Simulation summary

* H-terminated Si(110) except at the reaction site, reaction Si2H6(g) → Si2H5* + H* (dissociative adsorption) at two bonded surface atoms (bare Si and bare Si), 1.25 nm² cell: transition-state theory on HSE06-D3(BJ)//r2SCAN+rVV10 with a CCSD(T) cluster correction (remark: r2SCAN+rVV10 missed its lab check on barriers) base-10 logarithm of the per-site rate (s⁻¹, per free site) of barrier crossing from the gas at 1 Torr and 400 °C 1.7, base-10 logarithm of the per-site rate (s⁻¹, per free site) of barrier crossing from the gas at 1 Torr and 600 °C 1.7, base-10 logarithm of the per-site rate (s⁻¹, per free site) of barrier crossing from the gas at 1 Torr and 800 °C 1.7, base-10 logarithm of the per-site rate (s⁻¹, per free site) of barrier crossing from the gas at 1 Torr and 1000 °C 1.8, log10(k/s⁻¹) from the adsorbed state at 400 °C 9.3, log10(k/s⁻¹) from the adsorbed state at 600 °C 9.9
* α-cristobalite SiO2(101) with 4.9 single silanols per nm², reaction O-TaCl4* + H2O → O-TaCl3(OH)* + HCl (co-reactant's ligand exchange; following O-H* + TaCl5 → O-TaCl4* + HCl; the grafted Ta is bonded to one O and one OH of the surface), 1.63 nm² cell: transition-state theory on r2SCAN+rVV10 (remark: this method missed its lab check on barriers; a lower path may exist; the products lie above the transition state) base-10 logarithm of the per-site rate (s⁻¹, per free site) of barrier crossing from the gas at 1 Torr and 300 °C 4.7, base-10 logarithm of the per-site rate (s⁻¹, per free site) of barrier crossing from the gas at 1 Torr and 400 °C 4.4, log10(k/s⁻¹) from the adsorbed state at 100 °C 0.8, log10(k/s⁻¹) from the adsorbed state at 200 °C 3.4, log10(k/s⁻¹) from the adsorbed state at 300 °C 5.1, log10(k/s⁻¹) from the adsorbed state at 400 °C 6.3
* Si0.5Ge0.5(100)-(2×1) slab with every dimer atom bonded to a single H, etch step (*Ge)2Ge(OH)2 + H2O(g) → (*Ge)Ge(OH)3 + *GeH (H2O breaking the Ge-Ge back bond; once the site has reacted with 1 H2O), 1.22 nm² cell: transition-state theory on rev-vdW-DF2//r2SCAN+rVV10 (remark: r2SCAN+rVV10 missed its lab check on barriers; one random arrangement of the alloy) log10 of the rate per empty site in s⁻¹ for gas-phase reactant at 1 Torr crossing the barrier at 25 °C -14.1, log10 of the rate per empty site in s⁻¹ for gas-phase reactant at 1 Torr crossing the barrier at 250 °C -7.0, log10 of the rate per empty site in s⁻¹ for gas-phase reactant at 1 Torr crossing the barrier at 600 °C -3.0, log10(k/s⁻¹) from the adsorbed state at 25 °C -10.2, log10(k/s⁻¹) from the adsorbed state at 250 °C -0.3, log10(k/s⁻¹) from the adsorbed state at 600 °C 5.0
* Cl-covered Ge(110), reaction H2(g) + Cl* → H* + HCl(g) (exchange with a surface group; the two bonds swap partners) at a surface Ge atom, 1.36 nm² cell: transition-state theory on RPBE//r2SCAN+rVV10 (remark: not checked against measurements; a higher saddle may lie on the way; includes the strain of a crowded layer) base-10 logarithm of the per-site rate (s⁻¹, per free site) of barrier crossing from the gas at 1 Torr and 300 °C -11.4, base-10 logarithm of the per-site rate (s⁻¹, per free site) of barrier crossing from the gas at 1 Torr and 400 °C -9.1, base-10 logarithm of the per-site rate (s⁻¹, per free site) of barrier crossing from the gas at 1 Torr and 500 °C -7.3